Simulation summary

- Mg₂Co₃Ni₃C₂ (No. 99): PBEsol (remark: doubtful: it includes the strain energy of another functional's geometry) ΔE vs. P4̄m2 order -6.912 meV/atom
- V₂AgO₄ (No. 141), spins ferromagnetic: PBE a 6.229 angstrom, c-axis length 8.491 angstrom, volumetric mass density 5.520 g/cm^3, ⟨dNN⟩ 2.021 angstrom
- YScInN₃ (No. 47): PET-MAD-S 1.6+D3(BJ) (machine-learned potential) (remark: without LO-TO splitting) highest phonon wavenumber at q = 0 (without LO–TO splitting) 640 cm⁻¹
- NiFe (No. 187): PBEsol average Fermi velocity 3.329 10⁵ m/s, spin polarisation of the electronic states near the Fermi level -47.84 %, largest single-site spin moment (m_max) 2.432 Bohr magnetons; vs experimental value: Fe0.5Ni0.5 (alloy, Fm-3m): ordered moment = 2.54 μB (single crystal, for Fe, 300 K, disordered, neutron scattering)
- zinc-blende SiGe (F-43m): WC bulk modulus 82 GPa
- TaMoSe₄ (No. 187), +1% biaxial strain in the (0001) plane: LDA density of electronic states g(E) within roughly 0.2 eV on either side of the Fermi level 0.435 states/eV per atom
- Mg2TiSiO6 (R3), +1% uniaxial strain along [0001]: PBE energy relative to the unstrained structure 0.769 meV/atom, stress along the uniaxial loading direction (positive for tension) 2.552 GPa
- MgGeSSe (R3m): PET-MAD-S 1.6 (machine-learned potential) bulk modulus 62 GPa
- CdGeAs₂ (No. 8): PET-OMAD-S (machine-learned potential) ΔE vs. I4̄2d order 103.7 meV/atom
- TiRu₃O₈ (No. 10), -3% biaxial strain in the (001) plane, other dimensions held: PBEsol ⟨dNN⟩ 1.903 angstrom, minimum distance from O to its nearest neighbors 1.882 angstrom, longest O–X distance (X = first-shell neighbor) 1.935 angstrom
- PbGe₇ (No. 156): PET-MAD-S 1.6 (machine-learned potential) ΔEf 0.11 eV atom⁻¹
- ordered Sn₀.₂₅Ge₀.₂₅Si₀.₅O₂ (No. 10): rigid-ion Morse (force field) lowest zone-centre optic mode frequency (negative when imaginary) -89.32 cm⁻¹
- ordered Al₀.₇₅In₀.₂₅As (No. 215), +0.5% uniaxial strain along [110]: PBE volumetric mass density 4.122 g/cm^3, ⟨dNN⟩ 2.512 angstrom, minimum distance from Al to its nearest neighbors 2.495 angstrom, longest Al–X distance (X = first-shell neighbor) 2.499 angstrom, avg. transverse strain εT -0.123 %
- GeSiCSn (Pmm2): PBE density of electronic states g(E) within roughly 0.2 eV on either side of the Fermi level 0.290 states/eV per atom, average Fermi velocity 7.860 10⁵ m/s
- Sr₂NbTiO₆ (No. 123): PBE ΔEf -3.03 eV atom⁻¹
- Sc2GaAl (Cmmm): MACE-MPA-0 (machine-learned potential) (remark: without LO-TO splitting) highest phonon wavenumber at q = 0 (without LO–TO splitting) 290 cm⁻¹